- a-GaZnO (Ga:Zn = 1:1), O atom (bonded to 2 Ga and 2 Zn; 3.50 Å from the defect) at an O vacancy holding two H (charge +2; as one H on metal and a hydroxyl; the missing O was bonded to 2 Ga and 1 Zn; nearest metals Ga at 1.7 Å, Ga at 1.9 Å, Zn at 2.3 Å, Zn at 2.7 Å and Ga at 3.4 Å): r²SCAN (remark: not checked against measurements; a learned potential made the glass; without the cell's charged background, about 0.2 eV higher per unit of positive charge; with the core hole its sign may differ) O 1s BE shift (initial state only) vs. mean O BE of the defect-free film -0.41 eV, initial-state chemical shift of the O 1s XPS binding energy from the same atom's defect-free value 0.44 eV
- amorphous In-Ga-Zn oxide (In:Ga:Zn = 5:1:6), O atom (bonded to 1 In and 3 Zn; 3.97 Å from the defect) at interstitial H (charge +1; as a hydroxyl; nearest metals Zn at 2.4 Å, Ga at 2.6 Å, Zn at 2.6 Å, Zn at 2.7 Å and In at 2.8 Å): r²SCAN (remark: not checked against measurements; a learned potential made the glass; without the cell's charged background, about 0.2 eV higher per unit of positive charge; with the core hole its sign may differ) O 1s BE shift (initial state only) vs. mean O BE of the defect-free film 0.07 eV, initial-state chemical shift of the O 1s XPS binding energy from the same atom's defect-free value 0.01 eV
- a-InZnO (In:Zn = 1:5), O atom (bonded to 1 In and 3 Zn; 2.67 Å from the defect) at interstitial H (charge -1; as H on metal; nearest metals Zn at 1.6 Å, Zn at 1.7 Å, Zn at 2.4 Å, Zn at 2.5 Å and In at 3.1 Å): r²SCAN (remark: not checked against measurements; a learned potential made the glass; usually not the lowest form at this charge; without the cell's charged background, about 0.2 eV higher per unit of positive charge; with the core hole its sign may differ) O 1s BE shift (initial state only) vs. mean O BE of the defect-free film -0.33 eV, initial-state chemical shift of the O 1s XPS binding energy from the same atom's defect-free value -0.16 eV
- a-In–Ga–Zn–O with cation ratio In:Ga:Zn = 2:1:2, O atom (bonded to 2 In and 2 Zn; 3.14 Å from the defect) at interstitial H (charge -1; as H on metal; nearest metals Zn at 1.7 Å, Zn at 1.7 Å, In at 3.2 Å, In at 3.2 Å and Zn at 3.5 Å): r²SCAN (remark: not checked against measurements; a learned potential made the glass; usually not the lowest form at this charge; without the cell's charged background, about 0.2 eV higher per unit of positive charge; with the core hole its sign may differ) O 1s BE shift (initial state only) vs. mean O BE of the defect-free film -0.02 eV, initial-state chemical shift of the O 1s XPS binding energy from the same atom's defect-free value 0.36 eV
- amorphous In2O3, O atom (bonded to 3 In; 3.08 Å from the defect) at an O vacancy with one H 3.3 Å away (charge -1; as H on metal; the missing O was bonded to 3 In; the metals nearest to the vacant site are In at 1.4 Å, In at 1.9 Å, In at 2.3 Å, In at 3.1 Å and In at 3.8 Å): r²SCAN (remark: not checked against measurements; a learned potential made the glass; metals trap two of the electrons, and in HSE06 such forms are almost never as stable as charge +1; without the cell's charged background, about 0.2 eV higher per unit of positive charge; with the core hole its sign may differ) O 1s BE shift (initial state only) vs. mean O BE of the defect-free film -0.64 eV, initial-state chemical shift of the O 1s XPS binding energy from the same atom's defect-free value -0.03 eV
- a-InZnO (In:Zn = 1:2), O atom (bonded to 1 In and 3 Zn; 2.86 Å from the defect) at an O vacancy holding two H (charge +2; as one H on metal and a hydroxyl; the missing O was bonded to 2 In and 1 Zn; nearest metals Zn at 1.9 Å, In at 2.0 Å, In at 2.0 Å, In at 3.2 Å and Zn at 3.9 Å): r²SCAN (remark: not checked against measurements; a learned potential made the glass; without the cell's charged background, about 0.2 eV higher per unit of positive charge; with the core hole its sign may differ) O 1s BE shift (initial state only) vs. mean O BE of the defect-free film -0.44 eV, initial-state chemical shift of the O 1s XPS binding energy from the same atom's defect-free value 0.08 eV
- a-In–Ga–Zn–O with cation ratio In:Ga:Zn = 3:2:1, O atom (bonded to 2 In, 1 Ga and 1 Zn; 3.20 Å from the defect) at an O vacancy with one H 3.5 Å away (charge -1; as H on metal; the missing O was bonded to 1 Ga and 3 Zn; the metals nearest to the vacant site are Zn at 1.5 Å, Ga at 1.7 Å, Zn at 2.0 Å, In at 3.3 Å and Ga at 3.5 Å): r²SCAN (remark: not checked against measurements; a learned potential made the glass; metals trap two of the electrons, and in HSE06 such forms are almost never as stable as charge +1; without the cell's charged background, about 0.2 eV higher per unit of positive charge; with the core hole its sign may differ) O 1s BE shift (initial state only) vs. mean O BE of the defect-free film 0.52 eV, initial-state chemical shift of the O 1s XPS binding energy from the same atom's defect-free value -0.10 eV
- a-In–Ga–Zn–O with cation ratio In:Ga:Zn = 1:1:2, O atom (bonded to 2 Ga and 1 Zn; 2.53 Å from the defect) at an O vacancy holding one H (charge -1; as H on metal; the missing O was bonded to 1 In, 1 Ga and 2 Zn; nearest metals In at 1.6 Å, Ga at 1.6 Å, Zn at 2.5 Å, Ga at 2.9 Å and Zn at 2.9 Å): r²SCAN (remark: not checked against measurements; a learned potential made the glass; metals trap two of the electrons, and in HSE06 such forms are almost never as stable as charge +1; without the cell's charged background, about 0.2 eV higher per unit of positive charge; with the core hole its sign may differ) O 1s BE shift (initial state only) vs. mean O BE of the defect-free film -0.18 eV, initial-state chemical shift of the O 1s XPS binding energy from the same atom's defect-free value -0.39 eV
- a-In–Ga–Zn–O with cation ratio In:Ga:Zn = 1:3:2, O atom (bonded to 3 In and 1 Ga; to 2 In and 1 Ga without the defect; 2.87 Å from the defect) at interstitial H (charge +1; as a hydroxyl; nearest metals Zn at 2.2 Å, Zn at 2.4 Å, In at 2.6 Å, Zn at 2.6 Å and Ga at 2.9 Å): r²SCAN (remark: not checked against measurements; a learned potential made the glass; without the cell's charged background, about 0.2 eV higher per unit of positive charge; with the core hole its sign may differ) O 1s BE shift (initial state only) vs. mean O BE of the defect-free film 0.05 eV, initial-state chemical shift of the O 1s XPS binding energy from the same atom's defect-free value 0.03 eV
- a-In–Ga–Zn–O with cation ratio In:Ga:Zn = 5:1:3, O atom (bonded to 4 In; 2.91 Å from the defect) at interstitial H (charge +1; as a hydroxyl; nearest metals Ga at 2.5 Å, In at 2.6 Å, In at 2.6 Å, In at 2.9 Å and In at 3.1 Å): r²SCAN (remark: not checked against measurements; a learned potential made the glass; without the cell's charged background, about 0.2 eV higher per unit of positive charge; with the core hole its sign may differ) O 1s BE shift (initial state only) vs. mean O BE of the defect-free film 0.25 eV, initial-state chemical shift of the O 1s XPS binding energy from the same atom's defect-free value 0.05 eV
- a-InGaZnO4 (cooling rate 3 K/ps), O atom (bonded to 1 In and 2 Ga; to 1 In, 2 Ga and 1 Zn without the defect; 2.57 Å from the defect) at an O vacancy with one H 3.4 Å away (charge -1; as H on metal; the missing O was bonded to 2 Ga and 2 Zn; the metals nearest to the vacant site are Zn at 1.3 Å, Zn at 1.6 Å, Ga at 2.3 Å, In at 2.8 Å and Ga at 3.2 Å): r²SCAN (remark: not checked against measurements; a learned potential made the glass; it may ionize in a larger cell; metals trap two of the electrons, and in HSE06 such forms are almost never as stable as charge +1; without the cell's charged background, about 0.2 eV higher per unit of positive charge; with the core hole its sign may differ) O 1s BE shift (initial state only) vs. mean O BE of the defect-free film -0.17 eV, initial-state chemical shift of the O 1s XPS binding energy from the same atom's defect-free value -0.18 eV
- a-In–Ga–Zn–O with cation ratio In:Ga:Zn = 10:1:1, O atom (bonded to 3 In and 1 Zn; 3.91 Å from the defect) at interstitial H (charge -1; as H on metal; nearest metals In at 1.9 Å, In at 2.1 Å, Ga at 2.3 Å, Ga at 2.6 Å and In at 2.8 Å): r²SCAN (remark: not checked against measurements; a learned potential made the glass; usually not the lowest form at this charge; without the cell's charged background, about 0.2 eV higher per unit of positive charge; with the core hole its sign may differ) O 1s BE shift (initial state only) vs. mean O BE of the defect-free film -0.25 eV, initial-state chemical shift of the O 1s XPS binding energy from the same atom's defect-free value 0.04 eV